DFT results

Q: What does PET-OMAD-S (machine-learned potential) give for an atomically thin sheet of ordered HfTe1.75S0.25 (remark: doubtful: the cell and its end members may not have kept one structure)?
A: The alloy formation energy referenced to the corresponding HfS2 and HfTe2 sheets is 0.372 meV atom⁻¹.

Q: What does DFT-HSE06 give for an atomically thin sheet of HfTeS (remark: doubtful: it includes the strain energy of another functional's geometry)?
A: The alloy formation energy referenced to the corresponding HfS2 and HfTe2 sheets is 23.03 meV atom⁻¹.